First-principles data

compound, case, method, "R(Si-In) in the transition-state geometry, new bond [angstrom]", "R(Si-As) in the transition-state geometry, new bond [angstrom]", TS bond length of the Si–Si bond that is cleaved [angstrom], lower bound on the TS imaginary frequency [cm-1]
unpassivated clean InAs(110) surface, "reaction Si2H6(g) → SiH3* + SiH3* (dissociative adsorption; SiH3 goes to the In atom and SiH3 to the As atom) at two bonded surface atoms (bare In and bare As), 1.57 nm² simulation cell", r2SCAN+rVV10, 2.98, 2.46, 2.63, 127